{"compound": "film of Er3Si5 on GaSb (001)", "method": "r²SCAN", "interface energy [J/m²]": 0.456}
{"compound": "interface of Ge with Si0.84375Ge0.15625 on a (110) Ge substrate", "method": "HSE06 + spin-orbit coupling", "electron barrier from the first layer into the second [eV]": -0.362, "hole barrier from the first layer into the second [eV]": 0.476, "calculated first layer's gap [eV]": 0.716, "calculated second layer's gap [eV]": 0.830}
{"compound": "Au–amorphous HfSiO4 interface", "method": "r²SCAN", "remark": "a learned potential made the glass", "work function of the parted electrode [eV]": 5.12, "unrelaxed work of separation [J/m²]": 0.215}
{"compound": "I-42d SiO2(001) on P42/mnm ZnSb2O6(100)", "method": "r²SCAN+rVV10 with HSE06 band edges", "valence offset (film less substrate) [eV]": 0.367, "conduction offset (film less substrate) [eV]": 5.38}
{"compound": "Im-3m W(110) on Fd-3m NdPt2(110)", "method": "r²SCAN+rVV10", "work of separation [J/m²]": 4.16, "shortest distance across [Å]": 2.49, "contact potential [eV]": 1.35}
{"compound": "In3GaN4", "space_group": "I-42m, tetragonal", "method": "an estimate of the branch point (r²SCAN)", "height of the branch point above the valence-band top [eV]": 1.35}
{"compound": "fcc Pt (111) deposited on α-Ta (111), coincidence cell 3", "method": "r²SCAN+rVV10", "work of separation [J/m²]": 6.01, "shortest distance across [Å]": 2.54, "contact potential [eV]": 1.83}
{"compound": "low quartz (SiO2)", "system": "partner: Ag(001), face: (1 0 0)", "method": "r²SCAN+rVV10", "work of adhesion to Ag(001) by r2SCAN+rVV10 [J/m²]": 1.10, "wetting ratio with Ag(001) by r2SCAN+rVV10": 0.43, "energy of the interface with Ag(001) by r2SCAN+rVV10 [J/m²]": 2.70}
{"compound": "film of Sc on BeTe (110)", "method": "r²SCAN with HSE06 band edges", "remark": "this method failed a lab check: a barrier's change between two contacts on one III–V crystal; this method failed a lab check: a barrier's change between two nitrides or other such compounds on Si or Ge", "electron barrier [eV]": 1.17, "hole barrier [eV]": 1.24}
{"compound": "orthorhombic RuAs2 (010) on a rhombohedral La4Ti3O12 (01-12) substrate", "method": "r²SCAN+rVV10 with HSE06 band edges", "valence offset (film less substrate) [eV]": 2.06, "conduction offset (film less substrate) [eV]": -1.44}
{"compound": "Fe2CoB2", "space_group": "P4/mbm, tetragonal", "method": "r²SCAN", "density [g/cm³]": 7.36, "cohesive energy [eV/atom]": 5.52, "states at Fermi level [per eV per atom]": 0.511}
{"compound": "amorphous Al0.6Zr0.4O1.7–4H-SiC interface", "method": "r²SCAN", "remark": "a learned potential made the glass", "insulator density [g/cm³]": 4.01, "insulator's optical permittivity": 3.43}
{"compound": "cubic NaF (100) on a cubic Rb2TeCl6 (100) substrate", "method": "r²SCAN+rVV10 with HSE06 band edges", "valence offset (film less substrate) [eV]": -2.79, "conduction offset (film less substrate) [eV]": 2.97}
{"compound": "Al2Si3C4O", "space_group": "P2_1, monoclinic", "method": "r²SCAN+rVV10", "shear modulus [GPa]": 142, "Young's modulus [GPa]": 344}
{"compound": "CaHfO3", "space_group": "R3c, rhombohedral", "experiment": "CaHfO3 (Pnma): formation enthalpy = -433 kcal/mol (298 K)", "method": "r²SCAN", "formation energy [eV per atom]": -3.64}
{"compound": "hexagonal TaS2 (0001) deposited on hexagonal MoN (11-20)", "method": "r²SCAN+rVV10", "work of separation [J/m²]": 1.75, "shortest distance across [Å]": 2.40, "contact potential [eV]": 1.98}
{"compound": "Pnma CaSnO3(010) on P4mm PbTiO3(100)", "method": "r²SCAN+rVV10 with HSE06 band edges", "valence offset (film less substrate) [eV]": -1.50, "conduction offset (film less substrate) [eV]": -0.153}
{"compound": "hexagonal Zn (0001) deposited on cubic SrO (100)", "method": "r²SCAN+rVV10", "remark": "this method failed a lab check: work of separation", "work of separation [J/m²]": 0.751}
{"compound": "R-3c AlF3(10-14) on Fm-3m CaF2(110)", "method": "r²SCAN+rVV10 with HSE06 band edges", "valence offset (film less substrate) [eV]": -1.19, "conduction offset (film less substrate) [eV]": 0.0643}
{"compound": "orthorhombic SrSnO3 (010) deposited on zinc-blende BeTe (100), coincidence cell 2", "method": "r²SCAN+rVV10", "work of separation [J/m²]": 2.25, "shortest distance across [Å]": 1.55, "interface dipole [eV]": -1.98}
{"compound": "Al31SiO48", "space_group": "R3", "method": "r²SCAN", "strain at the best simple match to SrTiO3(111) that keeps its symmetry [%]": 0.3}
{"compound": "Cd7SnTe8", "space_group": "F-43m", "method": "r²SCAN+rVV10", "volume [Å³ per atom]": 36.0}
{"compound": "W2C", "space_group": "Pbcn, orthorhombic", "experiment": "W2C (hexagonal): cohesive energy = 8.44 eV per atom (atomization energy from thermochemical data at 298 K); W2C (β): density = 17.2 g/cm³", "method": "r²SCAN", "density [g/cm³]": 16.89, "energy above competing phases [meV/atom]": 110, "cohesive energy [eV/atom]": 7.86, "states at Fermi level [per eV per atom]": 0.45}
{"compound": "amorphous Al0.5Si0.5O0.39N0.91–4H-SiC interface", "method": "r²SCAN", "remark": "a learned potential made the glass", "insulator density [g/cm³]": 2.69, "insulator's optical permittivity": 3.42}
{"compound": "tetragonal TiAl (101) deposited on cubic ZnSe (110), coincidence cell 2", "method": "r²SCAN+rVV10", "remark": "this method failed a lab check: work of separation", "work of separation [J/m²]": 1.53}
{"compound": "Er2OsIr", "space_group": "P4/mmm, tetragonal", "system": "(102) facet", "method": "r²SCAN", "surface energy [J/m²]": 1.82}
{"compound": "cubic Ir (111) deposited on cubic PdCu3 (111)", "method": "r²SCAN+rVV10", "work of separation [J/m²]": 4.23, "shortest distance across [Å]": 2.63, "contact potential [eV]": 0.712}
{"compound": "β-PbF2 (110) deposited on orthorhombic TlI (010)", "method": "r²SCAN+rVV10", "work of separation [J/m²]": 0.300, "shortest distance across [Å]": 3.02, "interface dipole [eV]": -0.211}
{"compound": "cubic LaB6 (111) deposited on α2-Ti3Al (0001)", "method": "r²SCAN+rVV10", "work of separation [J/m²]": 3.97, "shortest distance across [Å]": 2.33, "contact potential [eV]": -0.372}
{"compound": "R-3m HgIn(11-20) on F-43m BP(110), fit 2", "method": "r²SCAN+rVV10 with HSE06 band edges", "remark": "this method failed a lab check: a barrier's change between two metals on one substrate", "electron barrier [eV]": 1.41, "hole barrier [eV]": 0.537}
{"compound": "Ni(001) on Mg2SiO4(100) (olivine structure)", "method": "r²SCAN+rVV10", "spacing [Å]": 1.97}
{"compound": "rock-salt KF (100) deposited on rhombohedral RbLaO2 (10-14)", "method": "r²SCAN+rVV10", "work of separation [J/m²]": 0.764, "shortest distance across [Å]": 2.63, "interface dipole [eV]": -0.193}